Calculated properties

## NiSi$_4$Ti (Amm2, No. 38)
LDA results
remark: doubtful: it includes the strain energy of another functional's geometry
formation energy: -0.27 eV per atom

## TaCuIrCo (Pmmm)
PET-OMat-S (machine-learned potential) results
formation energy: -0.28 eV per atom

## HfN$_6$Ti$_5$ (P$\bar{6}$m2, No. 187)
MACE-MPA-0 (machine-learned potential) results
formation energy: -1.72 eV per atom

## CdZnC2S6 (R-3)
PET-OMat-S (machine-learned potential) results
formation energy: 0.04 eV per atom

## HfO$_8$SiZr$_2$ (C222, No. 21)
r2SCAN results
formation energy: -3.46 eV per atom

## NbTi (Pm$\bar{3}$m, No. 221)
MACE-MPA-0 (machine-learned potential) results
formation energy: 0.08 eV per atom

## GaPRu$_2$ (P2$_1$, No. 4)
PBEsol results
formation energy: -0.46 eV per atom

## N$_5$Nb$_3$Zr$_2$ (R$\bar{3}$m, No. 166)
PET-OMAD-S (machine-learned potential) results
formation energy: -1.49 eV per atom